According to GGA-PBEsol, hexagonal Cu1 Pd2 (space group P63/mmc, no. 194) has a density of states within about 0.2 eV of the Fermi level of 1.068 states/eV per atom, a Drude plasma energy (mean over directions) of 6.444 eV, a Drude plasma energy (in the basal plane) of 6.928 eV, a Drude plasma energy (along c) of 5.348 eV, a resistivity times mean free path, ρλ (mean over directions) of 6.142 10⁻¹⁶ Ω m² and a resistivity times mean free path, ρλ (in the basal plane) of 5.341 10⁻¹⁶ Ω m².

At the GGA-PBEsol level, cubic O1 Sn4 (space group Pm-3m, no. 221) shows a density of states within about 0.2 eV of the Fermi level of 0.300 states/eV per atom.

At the LDA level, trigonal Ga2 Pd2 Sc1 Y1 (space group P-3m1, no. 164) shows a density of states within about 0.2 eV of the Fermi level of 0.601 states/eV per atom.

At the rev-vdW-DF2 level, orthorhombic Pb3 Rh5 (space group Cmmm, no. 65) shows a density of states within about 0.2 eV of the Fermi level of 0.621 states/eV per atom.